{"formula": "Pd₃Cu₁₃", "sg": "No. 38", "case": "neutral Pd antisite on the Cu site (site 5 of 7), 32-atom supercell, Pd-rich conditions", "xc": "LDA", "remark": "doubtful: it includes the strain energy of another functional's geometry", "formation enthalpy [eV]": -0.3}
{"formula": "Ta₂VC₂Si", "sg": "No. 107", "case": "neutral Si antisite on the Ta site (5-fold site), 30-atom supercell, elemental reference states", "xc": "PBEsol", "formation enthalpy [eV]": 3.3}
{"formula": "MgZn3SeTe3", "sg": "R3m", "case": "neutral Se-on-Te antisite (site 3 of 3), 32-atom cell, from the pure elements", "xc": "PBEsol", "formation enthalpy [eV]": -0.4}
{"formula": "HfZrNb2N4", "sg": "P3m1", "case": "neutral Nb-on-Zr antisite, 32-atom cell, from the pure elements", "xc": "r2SCAN", "formation enthalpy [eV]": 1.1}
{"formula": "CaLaBi6", "sg": "P4/mmm", "case": "neutral Bi vacancy (next to 8 Bi and 4 La), 32-atom cell, from the pure elements", "xc": "optPBE-vdW", "remark": "doubtful: it includes the strain energy of another functional's geometry", "formation enthalpy [eV]": 0.6}
{"formula": "In₅Ga₃As₈", "sg": "No. 156", "case": "neutral Ga antisite on the In site (site 3 of 3), 32-atom supercell, elemental reference states", "xc": "r²SCAN+rVV10", "remark": "doubtful: it includes the strain energy of another functional's geometry", "formation enthalpy [eV]": 0.0}
{"formula": "Mg₂ZrPt₉", "sg": "No. 123", "case": "neutral Mg antisite on the Pt site (site 1 of 4), 24-atom supercell, elemental reference states", "xc": "HSE06", "remark": "doubtful: it includes the strain energy of another functional's geometry", "formation enthalpy [eV]": 0.4}
{"formula": "MgCrPd₆", "sg": "No. 123", "case": "neutral Pd vacancy (next to 4 Cr and 8 Pd), 32-atom supercell, elemental reference states", "xc": "PET-OMat-S (machine-learned potential)", "formation enthalpy [eV]": 1.4}